Simulation summary

1. Cr2Ti2C3N (R-3m), neutral C monovacancy (next to 6 Cr), 32 atoms per supercell: HSE mean density of states in a window of roughly ±0.4 eV centred on EF 0.220 states/eV per atom, spin polarization around the Fermi energy 12.34 %, total spin magnetic moment of the cell 16.53 μ_B, maximum spin magnetic moment on a single atom 2.200 μ_B
2. Sn2Pd9Pt (P4/mmm), Sb dopant on a Sn site, 1-in-8 replacement: HSE mean density of states in a window of roughly ±0.4 eV centred on EF 0.511 states/eV per atom
3. (001) Ni2Nb surface (I4/mmm), film thickness 11.7 Å: HSEsol work function 5.38 eV
4. W2Re3S6Se4 (Cm): r²SCAN+D3(BJ) calculated bandgap energy 0.00 eV
5. Sn3Pd2RhY3 (P-62m): r²SCAN mean density of states in a window of roughly ±0.2 eV centred on EF 0.418 states/eV per atom
6. ScOsGe (P-62m), As substituting for Ge (next to 6 Os and 3 Sc), 1 in 9: DFT-LDA (remark: doubtful: it includes the strain energy of another functional's geometry) substitutional energy 0.22 eV
7. Zn3Pt4Ta (P4/mmm): HSE formation energy -0.74 eV per atom
8. C-type lutetium pyrosilicate, Rh dopant on a Lu site, 1-in-6 replacement: HSE cell length a 6.692 angstrom, unit cell dimension b 8.742 angstrom, lattice parameter c 4.701 angstrom, mean distance between the dopant and its 6 nearest neighbours 2.067 angstrom, relative change in volume per atom -3.002 %
9. (10-10) AlCuZr surface (P-62m), film thickness 5.7 Å: HSEsol calculated bandgap energy 0.00 eV
10. (010) HgPb5Te6 surface (C2/m), film thickness 6.8 Å: GGA-PBEsol surface formation energy 0.49 J m⁻²
11. Ba3SrRu2O9 (P-3m1), Ir substituting for Ru, 1 in 6: GGA-PBEsol (remark: doubtful) mean density of states in a window of roughly ±0.4 eV centred on EF 0.352 states/eV per atom, spin polarization around the Fermi energy 14.63 %, total spin magnetic moment of the cell 6.733 μ_B, maximum spin magnetic moment on a single atom 1.434 μ_B
12. V3C (Pnma): HSE (remark: doubtful: it includes the strain energy of another functional's geometry) formation energy -0.45 eV per atom
13. In3Al2NAs3Sb (Cm): GGA-PBEsol formation energy -0.23 eV per atom
14. NbS (niobium monosulfide) (P3m1), Sn dopant on a Nb site, 1-in-18 replacement: DFT-LDA mean density of states in a window of roughly ±0.4 eV centred on EF 0.627 states/eV per atom
15. HfNAt (Pmmn): HSE06+D3 average electron effective mass 0.39 m₀
16. TiZrCSe (P6_3mc), B dopant on a C site, 1-in-8 replacement: r²SCAN mean density of states in a window of roughly ±0.4 eV centred on EF 0.277 states/eV per atom
17. CaCsHF2 (P4/mmm), Na dopant on a Ca site, 1-in-6 replacement: optB88-vdW (remark: doubtful: it includes the strain energy of another functional's geometry) substitutional energy 4.30 eV
18. (100) BiBa2 surface (I4/mmm), film thickness 5.2 Å: WC (remark: doubtful: it includes the strain energy of another functional's geometry) surface formation energy 0.55 J m⁻²
19. (100) Nb2Ta2Ti surface (C2/m), film thickness 20.0 Å: HISS mean density of states in a window of roughly ±0.2 eV centred on EF 1.014 states/eV per atom
20. (10-10) Rh4TiMg3 surface (R-3m), film thickness 3.8 Å: GGA-PBEsol (remark: doubtful) mean density of states in a window of roughly ±0.2 eV centred on EF 0.744 states/eV per atom
21. Na2Ge3P3 (P-1): DFT-LDA calculated largest eigenvalue gap in the neighborhood of the Fermi level 1.013 eV, calculated electronic gap between occupied and empty levels 1.013 eV
22. Al7Ag4 (P1), Li dopant on an Ag site (site 2 of 4), 1-in-12 replacement: GGA-PBEsol substitutional energy -0.35 eV
23. GaCdZnNO2 (P2_1): HSE calculated bandgap energy 1.91 eV
24. Sn2MnZr3Hf3 (P-62m), As dopant on a Sn site, 16.7% As doping: DFT-LDA mean density of states in a window of roughly ±0.4 eV centred on EF 1.021 states/eV per atom